First-principles data

| Formula | Symmetry | System | Method | Abbe value |
|---|---|---|---|---|
| ordered Mg₀.₂₅Cd₀.₇₅Cl₂ | R3̄m, #166 | gap: HSE06, wavelength: 589, thickness: 500 | an independent-particle absorption spectrum (r2SCAN+rVV10, shifted to HSE06's gap) | 40.4 |